Calculated properties

According to r²SCAN, phosphorus at the Σ3 (112)[1-10] symmetric tilt grain boundary in fcc copper (one solute per 0.63 nm² of boundary area) (remark: not checked against measurements) has a free-surface segregation energy from a substitutional site in bulk Cu (negative if bound) (solute at its most stable site on either fracture surface) of -1.36 eV.